am-InGaZnO4, O atom (bonded to 2 Ga and 1 Zn; 3.69 Å from the defect) at interstitial H (charge -1; as a hydroxyl; nearest metals Ga at 2.6 Å, Zn at 2.6 Å, Zn at 2.7 Å, In at 3.0 Å and Ga at 3.2 Å) | HSE06 on r2SCAN geometries (remark: such values missed their lab check; a learned potential made the glass; it may ionize in a larger cell; metals trap two of the electrons, and in HSE06 such forms are almost never as stable as charge +1; includes a lasting rearrangement of the glass) | quadrupole coupling C_Q of ¹⁷O 5.15 MHz